Calculations on Ge5Si11 [Pm] (under biaxial strain of +1% in the (001) plane, other dimensions fixed) with GLLB-SC yield a hole effective mass (harmonic mean over directions) of 0.180 m₀.
Calculations on InN2Sc [P3m1] with PBEsol (remark: doubtful) yield a hole effective mass (harmonic mean over directions) of 0.584 m₀.
Calculations on C6Si5Sn [P3m1] (3 GPa) with r²SCAN yield a hole effective mass (harmonic mean over directions) of 0.606 m₀.
Calculations on BaTe2 (barium ditelluride) [I4/mcm] ((001) biaxial strain, ε = +2%) with PBE yield a hole effective mass (harmonic mean over directions) of 0.404 m₀, an elastic strain energy of 5.556 meV/atom and an average in-plane stress (tensile positive) of 1.101 GPa.
With PBE, we obtain for Ga3InP4 [Cm] ((100) biaxial strain, ε = +1.2%) (remark: doubtful: the cell isn't fully relaxed) a hole effective mass (harmonic mean over directions) of 0.160 m₀, an elastic strain energy of 3.227 meV/atom and an average in-plane stress (tensile positive) of 1.865 GPa.
With PBE, we obtain for Ca2O6PbTi [P4/mmm] (remark: doubtful) a hole effective mass (harmonic mean over directions) of 1.367 m₀.
With GFN1-xTB (tight binding), we obtain for Mo2NbReS8 [Imm2] a hole effective mass (harmonic mean over directions) of 3.158 m₀.
Calculations on HgPb3Te4 [R3m] with rev-vdW-DF2 yield a hole effective mass (harmonic mean over directions) of 0.417 m₀.
With PBE, we obtain for a sheet of HAlO2 (+1.2% uniaxial strain in its plane, at right angles to a shortest lattice vector) (remark: doubtful: the differences between the cells may be largely numerical noise or rounding) a hole effective mass (harmonic mean over directions) of 0.765 m₀.
With LDA, we obtain for Zr2GeSiO8 [I-4] (-3% uniaxial strain along [100]) a hole effective mass (harmonic mean over directions) of 1.317 m₀, an elastic strain energy of 8.788 meV/atom and a uniaxial stress (+ tensile, − compressive) of -9.086 GPa.
Calculations on CuAu-ordered GaAlAs2 [P-4m2] (-1.5% biaxial strain in the (001) plane) with PBEsol+D3 yield a hole effective mass (harmonic mean over directions) of 0.135 m₀.
With r²SCAN, we obtain for NaLaTi2O6 (sodium lanthanum titanate) [Pmm2] (10 GPa) (remark: doubtful) a hole effective mass (harmonic mean over directions) of 1.172 m₀.
Calculations on CdS3SeZn3 [Cm] ((001) biaxial strain, ε = +0.8%) with PBE yield a hole effective mass (harmonic mean over directions) of 0.355 m₀, an elastic strain energy of 0.818 meV/atom and an average in-plane stress (tensile positive) of 0.727 GPa.
With PBE, we obtain for AgCl2Rb [P-3m1] (remark: doubtful) a hole effective mass (harmonic mean over directions) of 1.585 m₀.
With PBEsol, we obtain for O4SiSn [F-43m] (1.5 GPa) (remark: doubtful) a hole effective mass (harmonic mean over directions) of 2.517 m₀.
Calculations on MgS3Se2Sn4 [Cm] with GLLB-SC yield a hole effective mass (harmonic mean over directions) of 0.178 m₀.
With LDA, we obtain for Al2AsSb [R3m] a hole effective mass (harmonic mean over directions) of 0.203 m₀, a Voigt–Reuss–Hill shear modulus of 35.08 GPa, a polycrystalline Young's modulus (Hill) of 88.97 GPa, a single-crystal elastic constant C11 of 116.2 GPa and a single-crystal elastic constant C12 of 39.71 GPa.
Calculations on LaLuS8Ta2 [Cm] with r²SCAN+rVV10 yield a hole effective mass (harmonic mean over directions) of 2.040 m₀.
With PBEsol, we obtain for O5SnW [Pmn21] (-1.2% uniaxial deformation along [001]) (remark: doubtful) a hole effective mass (harmonic mean over directions) of 2.534 m₀.
With LDA, we obtain for Pb3STe2 [I4/mmm] (+1.6% biaxial strain in the (001) plane, other dimensions held) (remark: doubtful) a hole effective mass (harmonic mean over directions) of 0.130 m₀.
Calculations on MgZn2O3 [Imm2] (at 15 GPa) with mBJ yield a hole effective mass (harmonic mean over directions) of 1.259 m₀.
Calculations on AlInP2 [R3m] (+1.2% uniaxial deformation along [11-20]) with LDA yield a hole effective mass (harmonic mean over directions) of 0.251 m₀, an elastic strain energy of 1.045 meV/atom and a uniaxial stress (+ tensile, − compressive) of 1.246 GPa.
With PBEsol, we obtain for Ga2LiNaSe4 [C2221] a hole effective mass (harmonic mean over directions) of 0.589 m₀, a Voigt–Reuss–Hill shear modulus of 8.53 GPa, a polycrystalline Young's modulus (Hill) of 23.05 GPa, a Hill-averaged Poisson ratio of 0.351 and a polycrystalline P-wave velocity of 3.064 km s⁻¹.
Calculations on GeO6Si2 [C2] ((001) biaxial strain, ε = -3%) with PBE+D3 (remark: doubtful) yield a hole effective mass (harmonic mean over directions) of 2.529 m₀.